Formula	Case	Method	Remark	Result
low-density amorphous InGaZnO4 (5.24 g/cm³)	O atom (bonded to 1 In, 1 Ga and 1 Zn; 3.82 Å from the defect) at interstitial H (charge -1; as H on metal; nearest metals Ga at 1.5 Å, Zn at 2.7 Å, Ga at 2.8 Å, Ga at 3.0 Å and In at 3.0 Å)	DFT-r2SCAN	not checked against measurements; a learned potential made the glass; usually not the lowest form at this charge; without the cell's charged background, about 0.2 eV higher per unit of positive charge; with the core hole its sign may differ	O 1s BE shift (initial state only) vs. mean O BE of the defect-free film -0.20 eV; initial-state oxygen 1s core-electron binding energy minus that of the same atom without the defect -0.09 eV
bare a-HfO2 slab	etch step *HfBr3 + HBr(g) → *HfBr3-Br + H (on 1 O) (HBr splitting its H-Br bond; once the site has reacted with 3 HBr), surface unit cell of 1.19 nm²	HSE06-D3(BJ)//r2SCAN+rVV10	not checked against measurements; a higher saddle may lie on the way; a lower path may exist; a surface atom is also pulled from its site; one patch of a glass that a learned potential made; the saddle covers only a later part of the step; the saddle may be that of another motion	ETS − EIS 0.01 eV; TS energy relative to separated reactants -0.72 eV; overall barrier height, max(Ej − Ei) for state j after state i 0.01 eV
dehydrated a-SiO2 surface carrying free OH groups (1.4 per nm²) alongside strained, exposed Si atoms	surface O atom (bonded to H and Si; donating an H bond to O; 0.8 Å below the adsorbate-free surface's top heavy atom) beside reacted MeSO3H (split into CH3O3S (on Si) and H (on O)), θ = 0.69 nm⁻²	r2SCAN ΔSCF on r2SCAN+rVV10 geometries	its lab check passed, but had no case like this; one small patch, and a learned potential made the glass; the surface is metastable, as it has a lower form; other products may be lower	binding energy Eb of the oxygen 1s level with respect to the vacuum level of the surface without adsorbates (calibrated to one measured line) 538.13 eV; O 1s core-level shift with respect to the substrate line -0.04 eV; O 1s BE shift from the substrate line (initial-state part only) -0.49 eV; final-state term of ΔEB(O 1s) relative to the substrate peak 0.45 eV
reaction RuCp2(g) + 10 (CH3)2NNH2(g) → Ru(s) + 10 CH3NCH2(g) + 10 HCN(g) + 15 H2(g)	-	ωB97M-V with measured sublimation enthalpies	this method missed its lab check	enthalpy of reaction at 298 K 12.80 eV
otherwise clean Si(001)-2×1	reaction GeH2* → GeH* + H* (decomposition of an adsorbed fragment; the group's H moves to a surface Si atom that is bonded to its site) bridging neighbouring atoms of two dimers in one row (Si and Si), 2.36 nm² cell	transition-state theory on r2SCAN+rVV10	this method missed its lab check on barriers; a state with two lone dangling bonds may have a lower, spin-polarized form	base-10 logarithm of the barrier-crossing rate constant in s⁻¹ at 400 °C 7.4; base-10 logarithm of the barrier-crossing rate constant in s⁻¹ at 600 °C 8.7; base-10 logarithm of the barrier-crossing rate constant in s⁻¹ at 800 °C 9.6; base-10 logarithm of the barrier-crossing rate constant in s⁻¹ at 1000 °C 10.1
loss of one O atom from adsorbed CCCH(O)O to the Mo(321) surface, leaving CCCHO* and O*	-	optB88-vdW//rev-vdW-DF2	not checked against measurements	reaction energy with each species adsorbed separately -1.50 eV